First-principles data

gaseous SeCl(NEtMe), name: chloro(ethylmethylamido)selenium by ωB97M-V//ωB97X-D3(BJ) -> Cl 3p share of the extra electron's orbital in the fragmented anion 80 %, N 2p share of the extra electron's orbital in the fragmented anion 8 %, Se 4p share of the extra electron's orbital in the fragmented anion 5 %, C 2p share of the extra electron's orbital in the fragmented anion 4 %, root-mean-square radius of the extra electron's orbital in the fragmented anion 2.2 Å
SiH<sub>3</sub>/NiSi(010) adlayer (Ni/Si-terminated substrate, axes b < a < c), 1.16 nm² cell by rev-vdW-DF2 -> work function (6.9 per nm²) 4.43 eV, mean Bader charge per adsorbate (6.9 per nm²) -0.13 e
amorphous Al<sub>2</sub>O<sub>3</sub> with 7.2 OH/nm², reaction MoCl5 → MoCl4* + Cl* at a full inhibitor layer of bis(dimethylamino)dimethylsilane (bound by SiMe2(NMe2)2 + H* → SiC4H12N* + C2H7N; 1.8 per nm²), less one molecule per cell,, 1.11 nm² cell by r2SCAN+rVV10 (remark: one patch of a glass that a learned potential made; the slab has a lower form) -> reacting Mo-O distance at the transition state 1.99 Å, reacting Cl-Al distance at the transition state 2.71 Å, reacting Mo-Cl distance at the transition state 2.48 Å, reacting O-Al distance at the transition state 1.81 Å
gaseous InBr, name: indium monobromide by B2GP-PLYP-D3(BJ)//ωB97X-D3(BJ) (remark: not checked against measurements) -> vertical ionization energy 9.23 eV, adiabatic ionization energy 9.23 eV, vertical electron affinity 0.37 eV, adiabatic electron affinity 0.50 eV, anion vertical detachment energy 0.55 eV
unsupported 6-cation-layer ZrO<sub>2</sub> (100) slab cleaved from the antipolar Pbca phase, indexed on a 10.1 × 5.3 × 5.1 Å cell, with 2 HCl taken up on each face per 27 Å² cell by r2SCAN+rVV10 (remark: not checked against measurements) -> mean cation Bader charge in cation layer 1 (counted from the surface, mean of both faces) 2.63 e, mean cation Bader charge in cation layer 2 (counted from the surface, mean of both faces) 2.68 e, mean cation Bader charge in cation layer 3 (counted from the surface, mean of both faces) 2.68 e
InBa [Cmcm], r2SCAN structure, axes c < a < b by PBEsol -> product ρλ of resistivity and mean free path (constant mean free path, along a) 46.5 ×10⁻¹⁶ Ω m², product ρλ of resistivity and mean free path (constant mean free path, along b) 54.7 ×10⁻¹⁶ Ω m², product ρλ of resistivity and mean free path (constant mean free path, along c) 54.6 ×10⁻¹⁶ Ω m², product ρλ of resistivity and mean free path (constant mean free path, from the conductivity's mean over directions) 51.7 ×10⁻¹⁶ Ω m²
a single N adatom on bare AlN(10-10) by rev-vdW-DF2 (remark: the same calculation in r2SCAN+rVV10 missed its lab check on barriers; assumes that the spin changes freely along the path) -> hopping diffusion barrier in the easiest direction 1.777 eV
NbAs [I41md], free-standing 0.8 nm diameter [110] nanowire, 14 atoms per repeat, as Nb7As7 by RPBE on rescaled r2SCAN geometries (remark: not checked against measurements; partly reconstructed from the ideal cut) -> excess energy over the bulk crystal (0 K) 0.627 eV/atom, excess energy per nominal surface area (0 K) 1.12 J/m²
one Mn atom on free-standing pristine graphene, at 4% biaxial tension by RPBE on r2SCAN+rVV10 geometries (remark: not checked against measurements; assumes that the spin changes freely) -> barrier to pass through the sheet from where it lands 5.85 eV
2×1-reconstructed Si(100) with both atoms of each dimer terminated by one H apiece, reaction Si-H* + Si2Cl6 → Si-Cl* + SiH(SiCl3)Cl2, 1.18 nm² cell by HSE06-D3(BJ)//r2SCAN+rVV10 (remark: r2SCAN+rVV10 missed its lab check on barriers) -> activation barrier (from the adsorbed state) 1.49 eV, transition-state energy (relative to the separated reactants) 0.80 eV
Ir(111), with a quarter layer of O in fcc hollows (2×2), reaction Ru(EtCp)2 → C14H17Ru* + H* (dissociative adsorption), 1.02 nm² cell by r2SCAN+rVV10 (remark: this method missed its lab check on barriers; a higher saddle may lie on the way) -> activation barrier (from the adsorbed state) 1.02 eV, transition-state energy (relative to the separated reactants) -0.68 eV, reverse barrier 0.29 eV, overall barrier (largest rise from any state to a later one) 1.02 eV
bare Ru(0001) slab, tetrakis(dimethylamido)titanium adsorbed, 1.01 nm² cell by transition-state theory on r2SCAN+rVV10 (remark: crowded by its periodic images) -> Arrhenius activation energy of molecular desorption (250 °C) 3.72 eV, log10 of the prefactor of molecular desorption in s⁻¹ (250 °C) 23.8, log10 of the rate constant of molecular desorption in s⁻¹ (150 °C) -20.6, log10 of the rate constant of molecular desorption in s⁻¹ (250 °C) -12.1, log10 of the rate constant of molecular desorption in s⁻¹ (350 °C) -6.3, log10 of the rate constant of molecular desorption in s⁻¹ (450 °C) -2.2
the gas-phase dissociation RuO(OH) → RuO + OH by ωB97M-V//ωB97X-D3(BJ) (remark: not checked against measurements; a ground state's spin is unsure) -> bond dissociation energy at 0 K 3.87 eV
AlF adsorbed on Rh(211), 1.07 nm² cell by rev-vdW-DF2 (remark: not checked against measurements; lies above a mixture of thinner and denser layers in rev-vdW-DF2) -> mean adsorption energy per adsorbate (negative if bound) (3.7 per nm²) -3.86 eV, mean adsorption energy per adsorbate (negative if bound) (6.6 per nm²) -3.91 eV, mean adsorption energy per adsorbate (negative if bound) (7.5 per nm²) -3.83 eV, mean adsorption energy per adsorbate (negative if bound) (9.4 per nm²) -3.80 eV, mean adsorption energy per adsorbate (negative if bound) (12.2 per nm²) -3.65 eV, mean adsorption energy per adsorbate (negative if bound) (13.1 per nm²) -3.55 eV
a-Si<sub>3</sub>N<sub>4</sub> with 4.3 NH<sub>2</sub>/nm² and 4.3 NH/nm², reaction N-H* + HfCp(NMe2)3 → N-Hf(C5H5)(NMe2)2* + HNMe2 (HfCp(NMe2)3 = (cyclopentadienyl)tris(dimethylamido)hafnium) at a full inhibitor layer of butyltrihydroxysilane (bound by Si(nBu)(OH)3 + NH2* → SiC4H11O3* + NH3; 3.4 per nm²), 1.16 nm² cell, gas at 10 Pa by transition-state theory on rev-vdW-DF2//r2SCAN+rVV10 (remark: not checked against measurements; from a constrained structure, not a true saddle; its edge-sharing tetrahedra may be unusually reactive; one patch of a glass that a learned potential made; the slab has a lower form; with estimated vibrations) -> log10 of the rate constant of the reaction from the adsorbed state in s⁻¹ (250 °C) -57.4
solution-phase exchange [Ge(OH)<sub>5</sub>]⁻ + C<sub>3</sub>H<sub>4</sub>O<sub>4</sub> ⇄ [Ge(C<sub>3</sub>H<sub>2</sub>O<sub>4</sub>)(OH)<sub>3</sub>(H<sub>2</sub>O)]⁻ + H<sub>2</sub>O (solvent: water), ligand, in any protonation state: malonate by ωB97M-V/SMD//B3LYP-D4 with 12 explicit outer waters plus a DLPNO-CCSD(T) correction found without them (remark: not checked against measurements, and ωB97M-V/SMD's mean absolute error on binding constants is 1.8 log units) -> log10 of the equilibrium constant at 25 °C 4.6